DFT results

Q: What does r2SCAN+rVV10 give for the band of the bend of GeH bonded to Ge and two Si (4 modes per cell) at the reacting site before the step H* + H* → H2(g) (at the two atoms of one dimer (Ge-H and Ge-H)) on otherwise bare Si(001)-2×1 (computational cell 2.4 nm² in area)?
A: The intensity-weighted band center in the harmonic approximation is 571 1/cm and the harmonic wavenumber after deuteration (H → D) is 407 1/cm.

Task: estimate the rev-vdW-DF2 result for the band of the umbrella of CH3 bonded to C (mixed with the wag of CH2 bonded to C and N; 3 modes per cell) at the reacting site after the step O-H* + Hf(NEtMe)4 → O-Hf(NEtMe)3* + HNEtMe on amorphous SiO2 with 4.1 OH per nm² (1.5 nm² cell) (remark: such values missed their lab check in r2SCAN+rVV10; one small patch, and a learned potential made the glass; the product may have lower forms).
Answer: intensity-weighted band center in the harmonic approximation 1362 1/cm